Calculated properties

* orthorhombic Ba2Au2Sn [Immm]: vdW-DF3-opt2 (remark: doubtful: it includes the strain energy of another functional's geometry) formation energy -0.8 eV/atom
* triclinic Bi4Ta2O11 [P-1]: MACE-MPA-0+D3(BJ) (machine-learned potential) formation energy -2.2 eV/atom
* monoclinic BiGaO3 [P21/c]: vdW-DF-C09 (remark: doubtful: it includes the strain energy of another functional's geometry) formation energy -1.6 eV/atom
* orthorhombic MgHg4STe4 [Imm2]: PET-OMat-S (machine-learned potential) formation energy -0.3 eV/atom
* monoclinic Ti2V3Si4 [P21/c]: LDA (remark: doubtful: it includes the strain energy of another functional's geometry) formation energy -0.8 eV/atom
* orthorhombic Cs3K2RbS6 [Imm2]: r2SCAN formation energy -1.1 eV/atom
* BaPtAuBiSb [P21/m]: r2SCAN formation energy -0.8 eV/atom
* monoclinic Ba2SiTeS3 [Cc]: PET-OMat-S (machine-learned potential) formation energy -1.5 eV/atom